Computed values

crystal	space group	case	method	remark	result
HgLi3	Fm-3m	(110) surface, 9.2 Å film	DFT (r2SCAN)	-	density of states within about 0.2 eV of the Fermi level 0.468 states/eV per atom
AuIn4	No. 12	-	r2SCAN+rVV10	-	density of states within about 0.2 eV of the Fermi level 0.377 states/eV per atom
Ag5In3	No. 164	(11-20) surface plane, d_slab = 7.8 Å	DFT-LDA	-	density of states within about 0.2 eV of the Fermi level 0.316 states/eV per atom
CoCu4	-	(100) thin film, thickness ≈ 7 Å, indexed as {211} in the underlying cubic cell, Ru substituted for the outermost Cu	DFT (PBEsol)	-	density of states within about 0.2 eV of the Fermi level 0.935 states/eV per atom; spin polarisation near the Fermi level -26.84 %; largest spin moment on one atom 1.504 μB
B2 nickel monoaluminide	-	-	PW91	-	density of states within about 0.2 eV of the Fermi level 0.420 states/eV per atom; mean Fermi velocity 7.015 10⁵ m/s
CoCu	No. 187	(11-20) surface plane, d_slab = 7.4 Å	WC	-	density of states within about 0.2 eV of the Fermi level 1.099 states/eV per atom; spin polarisation near the Fermi level -72.52 %; largest spin moment on one atom 1.818 μB
FeCoNi	No. 44	(100) surface plane, d_slab = 5.0 Å	DFT (PBE)	-	density of states within about 0.2 eV of the Fermi level 1.237 states/eV per atom; spin polarisation near the Fermi level -72.22 %; largest spin moment on one atom 2.947 μB
ScOs2	P63/mmc	(10-10) surface, 13.4 Å film	DFT (PBEsol)	-	density of states within about 0.2 eV of the Fermi level 1.112 states/eV per atom
B20 manganese silicide	No. 198	(001) surface plane, d_slab = 9.0 Å	DFT (PBE)	-	density of states within about 0.2 eV of the Fermi level 0.553 states/eV per atom; spin polarisation near the Fermi level -35.17 %; largest spin moment on one atom 2.669 μB
indium monobismuthide	No. 129	(100) surface plane, d_slab = 12.2 Å	DFT (PBE)	doubtful	density of states within about 0.2 eV of the Fermi level 0.503 states/eV per atom
HfWO4	No. 65	(100) surface plane, d_slab = 10.1 Å	DFT (PBEsol)	-	density of states within about 0.2 eV of the Fermi level 0.437 states/eV per atom
MnP-type nickel monosilicide	No. 62	(100) surface plane, d_slab = 7.8 Å	DFT-LDA	-	density of states within about 0.2 eV of the Fermi level 0.567 states/eV per atom
TaWS4	No. 8	atomically thin sheet, number of layers: 1	PBE+D3(BJ)	-	density of states within about 0.2 eV of the Fermi level 0.409 states/eV per atom
H-phase Ti2AlC	-	(11-20) surface plane, d_slab = 7.6 Å	DFT (PBEsol)	-	density of states within about 0.2 eV of the Fermi level 0.806 states/eV per atom
RhNiAs	No. 129	(100) surface plane, d_slab = 8.9 Å	DFT-LDA	-	density of states within about 0.2 eV of the Fermi level 0.563 states/eV per atom
TiTaSi4	No. 22	(110) surface plane, d_slab = 6.3 Å	DFT (PBE)	-	density of states within about 0.2 eV of the Fermi level 0.660 states/eV per atom
ordered Ta0.5Nb0.5P	No. 25	(010) surface plane, d_slab = 8.3 Å	DFT (PBEsol)	-	density of states within about 0.2 eV of the Fermi level 0.626 states/eV per atom
ordered NiGe0.5Si0.5	No. 4	-	DFT-LDA	-	density of states within about 0.2 eV of the Fermi level 0.351 states/eV per atom
CrMoCN	P-6m2	-	DFT (r2SCAN)	-	density of states within about 0.2 eV of the Fermi level 0.372 states/eV per atom; shear modulus (Hill average) 252.0 GPa; Young's modulus (Hill average) 613.2 GPa; elastic constant C11 636.5 GPa; elastic constant C12 177.6 GPa; elastic constant C13 200.2 GPa
bcc niobium metal	-	(111) surface plane, d_slab = 12.3 Å	DFT (r2SCAN)	-	density of states within about 0.2 eV of the Fermi level 1.052 states/eV per atom
AgAl	No. 166	(11-20) surface plane, d_slab = 8.7 Å	DFT (PBEsol)	-	density of states within about 0.2 eV of the Fermi level 0.420 states/eV per atom
titanium monosilicide	No. 65	-	DFT (r2SCAN)	-	density of states within about 0.2 eV of the Fermi level 0.505 states/eV per atom; mean Fermi velocity 4.753 10⁵ m/s
TaWN2	P-6m2	(11-20) surface, 4.4 Å film	DFT (PBE)	-	density of states within about 0.2 eV of the Fermi level 0.864 states/eV per atom
TiVO4	No. 65	(010) surface plane, d_slab = 6.5 Å	AM05	-	density of states within about 0.2 eV of the Fermi level 0.313 states/eV per atom; spin polarisation near the Fermi level 98.44 %; largest spin moment on one atom 0.951 μB
ordered W0.5Mo0.5Ge0.5Si1.5	No. 38	(010) surface plane, d_slab = 4.6 Å	DFT (PBEsol)	-	density of states within about 0.2 eV of the Fermi level 0.651 states/eV per atom
L12 MgAg3	-	(111) surface plane, d_slab = 9.4 Å	DFT-LDA	doubtful	density of states within about 0.2 eV of the Fermi level 0.338 states/eV per atom
Li2LuIn	No. 225	-	DFT (PBE)	-	density of states within about 0.2 eV of the Fermi level 0.221 states/eV per atom; mean Fermi velocity 4.025 10⁵ m/s
Hf3C2N	C2/m	(100) surface, 6.8 Å film	r2SCAN+rVV10	-	density of states within about 0.2 eV of the Fermi level 0.181 states/eV per atom
TaW2C3	No. 187	(11-20) surface plane, d_slab = 5.9 Å	DFT (r2SCAN)	-	density of states within about 0.2 eV of the Fermi level 0.535 states/eV per atom
HfMoN2	No. 187	(11-20) surface plane, d_slab = 9.1 Å	DFT (r2SCAN)	-	density of states within about 0.2 eV of the Fermi level 0.514 states/eV per atom
Sr2MnO4	I4/mmm	(001) surface, 18.8 Å film	AM05	not the ground state; doubtful	density of states within about 0.2 eV of the Fermi level 0.148 states/eV per atom; spin polarisation near the Fermi level 99.37 %
CaAg	No. 63	(001) surface plane, d_slab = 4.7 Å	WC	doubtful	density of states within about 0.2 eV of the Fermi level 0.378 states/eV per atom